Simulation summary

YAG (Y3Al5O12), niobium atom occupying an aluminum lattice site (Nb(Al)), on the 16a site with 6 O neighbours at a mean 1.92 Å by HSE06 hybrid DFT => minimum Nb–O interatomic distance in charge state +2 1.96 Å, displacement of Nb from the lattice site in charge state +2 0.00 Å, minimum Nb–O interatomic distance in charge state +1 1.98 Å, displacement of Nb from the lattice site in charge state +1 0.00 Å, minimum Nb–O interatomic distance in charge state 0 2.08 Å, displacement of Nb from the lattice site in charge state 0 0.00 Å